r2SCAN meta-GGA gives AgRhTi4 (space group P4/mmm) a formation energy from the elements of -0.34 eV per atom.
r2SCAN meta-GGA predicts that Eu3InN (space group Pm-3m) has a formation energy from the elements of -0.79 eV per atom.
r2SCAN meta-GGA predicts that NbTi2C2 (space group C2/m) has a formation energy from the elements of -0.79 eV per atom.
r2SCAN meta-GGA gives Pt2PdMg8 (space group Immm) a formation energy from the elements of -0.57 eV per atom.
r2SCAN meta-GGA gives HfV2Al4 (space group I4/mmm) a formation energy from the elements of -0.42 eV per atom.
r2SCAN meta-GGA gives Sn2Al2La3 (space group Immm) a formation energy from the elements of -0.76 eV per atom.
r2SCAN+U+rVV10 gives CrOF (space group Pmn21) a formation energy from the elements of -2.63 eV per atom.
r2SCAN meta-GGA predicts that TiZn8Mg18O27 (space group R-3m) has a formation energy from the elements of -2.51 eV per atom.